Simulation summary

Q: What does RPBE//r2SCAN+rVV10 give for the reaction O-SiH2(NHtBu)* + H2O + H2O → O-SiH2(OH)* + tBuNH2 + H2O (co-reactant's ligand exchange; following O-H* + SiH2(NHtBu)2 → O-SiH2(NHtBu)* + tBuNH2; the grafted Si is bonded to one O of the surface) on α-cristobalite SiO2(101) with 4.9 single silanols per nm² (1.63 nm² cell) (remark: not checked against measurements)?
A: The joint adsorption energy of the two molecules in the pre-reaction state, bound if negative is -0.59 eV, the reaction energy from separated reactants to separated products is -0.59 eV, the reaction energy for the lowest-energy site found, between separated reactants and separated products is -0.69 eV, the reaction energy from separated reactants to adsorbed products, before desorption is -0.59 eV and the E_des (both gaseous products together) is 0.00 eV.